Computed values

HSE06@PBE run on ZnHgCl4 in P-4m2 finished: computed band gap = 3.57 eV
HSE06@PBE run on ClF3Pb2 in R3m, #160 finished: computed band gap = 4.99 eV